First-principles data

| Compound | Space group | Case | Functional | net magnetization [μB per atom] |
|---|---|---|---|---|
| FeCo2Ni | I-4m2 | -1.6% biaxial strain in the (001) plane | DFT (PBEsol) | 1.6 |